{"formula": "Al19CrO30", "sg": "P1, triclinic", "xc": "r2SCAN+U", "calculated bandgap [eV]": 4.14}